Computed values

* YSc$_3$InN$_5$ (yttrium scandium indium nitride) (Imm2, No. 44), (010) surface, 4.6 Å film: MACE-MPA-0 (machine-learned potential) surface energy 1.0 J/m²
* SnGeSiN$_4$(010) (P2$_1$/m, No. 11), 6.3 Å film: HSE03 ionization energy 6.5 eV
* Y$_2$ScInN$_4$ (yttrium scandium indium nitride) (R$\bar{3}$m, No. 166), Hf$_{Sc}$ defect, 1 in 4: PBE (remark: doubtful: it includes the strain energy of another functional's geometry) substitution energy -0.2 eV
* CaCl2-type CaBr$_2$ (Pnnm, No. 58), Se$_{Br}$ defect, 1 in 16: PBEsol net spin moment of the cell 0.998 μB, largest spin moment on one atom 0.483 μB
* HfO$_2$ (hafnium oxide) (Pbca, No. 61): HSE06@PBE calculated band gap 5.8 eV; vs measured: HfO2 (monoclinic, P21/c): band gap = 5.7 eV
* SnSi$_9$Ge$_2$ (Fmm2, No. 42): GFN1-xTB (tight binding) longitudinal speed of sound in a polycrystal 6.266 km/s, transverse speed of sound in a polycrystal 3.183 km/s, elastic Debye temperature 367.2 K
* KAuS (potassium gold sulfide) (Cmcm, No. 63), Au$_{i}$ (q = 0) defect, 24-atom cell, from the pure elements: PET-OMat-S+D3(BJ) (machine-learned potential) formation energy 1.7 eV
* ZnCd$_3$SeTe$_3$ (R3m, No. 160): HSEsol calculated widest gap near the Fermi level 1.100 eV, calculated gap between filled and empty levels 1.100 eV
* Mg$_3$Zn$_5$O$_8$ (magnesium zinc oxide) (Cm, No. 8), Al$_{Zn}$ defect (site 2 of 4), 1 in 10: r2SCAN lattice constant a 10.34 Å, lattice constant b 6.506 Å, lattice constant c 5.624 Å, mean distance from the doped site to its 4 nearest neighbours 1.796 Å, change in volume per atom 0.094 %
* ScAlN2 (P3m1), O substituting for N (next to 3 Al and 1 Sc), 1 in 18: PBEsol lattice constant a 3.313 Å, lattice constant c 5.187 Å, mean distance from the doped site to its 4 nearest neighbours 2.082 Å, change in volume per atom 0.488 %
* TiSn3S7Se (Cm), Bi substituting for Sn (next to 6 S), 1 in 6: LDA (remark: doubtful: it includes the strain energy of another functional's geometry) substitution energy 1.0 eV
* β-Ga$_2$Se$_3$(010), 12.0 Å film: PBE electron affinity 4.2 eV
* SnGeBi$_4$Se$_4$Te$_4$, 2D slab: r2SCAN (remark: doubtful) ionization energy 5.0 eV
* SnSiO4 (C2221), (110) surface, 15.8 Å film: PBE mean distance to the nearest neighbour 1.696 Å, distance between the film's outermost nuclei 13.53 Å, shortest distance between two atoms 1.610 Å
* C14 ZrAl2 (P63/mmc), neutral Al-on-Zr antisite, 36-atom cell, Al-rich: PBE formation energy 0.4 eV
* Zr3Te2S (R32): PBE lattice constant a 6.402 Å, lattice constant c 11.28 Å
* VInLi$_2$Na$_2$O$_6$ (Cm, No. 8): PBEsol formation energy -2.0 eV per atom
* GaAlB$_2$P$_4$ (P$\bar{4}$2m, No. 111): PBEsol hole mass (harmonic mean over directions) 0.290 m_e, shear modulus (Hill average) 78.51 GPa, Young's modulus (Hill average) 192.2 GPa, highest zone-centre vibration of the computed cell 671.3 cm⁻¹
* Cu$_2$TeS$_2$Se$_2$ (Fmm2, No. 42), 2D slab, 2 layers: PBE+D3(BJ) (remark: doubtful) ionization energy 5.3 eV
* marcasite-type NiAs$_2$(100), 4.7 Å film: LDA work function 5.1 eV
* Ge$_4$Bi$_3$SbSe$_{10}$ (Pm, No. 6): WC (remark: doubtful: it includes the strain energy of another functional's geometry) energy of mixing from Ge2Sb2Se5 and Ge2Bi2Se5 in the Cm structure 1.428 meV/atom
* TiWO5 (Pmn21), (100) surface, 5.7 Å film: HSEsol electron affinity 5.1 eV
* BaCa$_2$S$_3$ (barium calcium sulfide) (P$\bar{3}$m1, No. 164), As$_{S}$ defect (next to 6 Ca), 1 in 12: PBEsol lattice constant a 4.197 Å, lattice constant c 10.16 Å, mean distance from the doped site to its 6 nearest neighbours 2.944 Å, change in volume per atom 1.473 %
* Pb$_8$Se$_3$STe$_4$ (I4/mmm, No. 139): r2SCAN volume 32 Å³ per atom